Computed values

Task: estimate the r²SCAN+U result for Y₇Cu₁₆NbO₃₂ (C2).
Answer: crystallographic density Dx 6.20 g/cm3 and decomposition energy ΔEd (compound minus competing phases) 29 meV per atom